Zn4In2O7 in P6_3/mmc, no. 194 / r²SCAN / volumetric mass density 6.11 g/cm3 / formation energy with respect to competing phases 79 meV atom⁻¹ / crystal binding energy relative to isolated atoms 3.99 eV/atom
monoclinic WO3 in P21/c / HSE06 / calculated energy gap 3.16 eV [expt.: band gap = 2.8 eV (monoclinic)]